At the HSE06 on r2SCAN geometries level, an O atom (bonded to 3 In and 1 Ga at 1.87 to 2.42 Å) in amorphous InGaZnO4 of low density (5.53 g/cm³) (defect-free, quenched sample 2) (remark: such values missed their lab check; a learned potential made the glass) shows a quadrupole coupling C_Q of ¹⁷O of 2.97 MHz.